Bi3SbSe3 [P21/m], Mg substituting for Bi (next to 1 Sb and 5 Se), 1 in 12
functional: GGA-PBEsol
substitution energy E_sub: -0.76 eV

AgIn2Mg9 [#123], Sn_In, 1 out of 8
functional: HSE06
substitution energy E_sub: -0.20 eV

MgNi4O8 [#166], Cl_O (3-fold site), 1 out of 16
functional: r²SCAN
remark: not the ground state
substitution energy E_sub: 0.91 eV

W2TiMoTe8 [P1], Al substituting for Mo, 1 in 4
functional: r2SCAN+rVV10
substitution energy E_sub: 0.83 eV

ZrCuSiAs-type LaZnAsO [P4/nmm], Hg substituting for Zn, 1 in 8
functional: LDA
remark: doubtful: it includes the strain energy of another functional's geometry
substitution energy E_sub: 0.82 eV

tetragonal AlPt3 [#127], substitutional vanadium impurity at the Pt site (site 1 of 3), 1 out of 24
functional: GGA-PBEsol
remark: doubtful: the cell's symmetry or starting geometry may have kept it from a lower structure
substitution energy E_sub: 0.14 eV

Al5As5In2Sb2 [#8], Pb_In (site 2 of 2), 1 out of 6
functional: PET-OMat-S+D3(BJ) (machine-learned potential)
substitution energy E_sub: 1.13 eV

AgGeMg2Te4 [#121], Ga_Ge, 1 out of 5
functional: r2SCAN+SOC
remark: doubtful: it includes the strain energy of another functional's geometry
substitution energy E_sub: -1.48 eV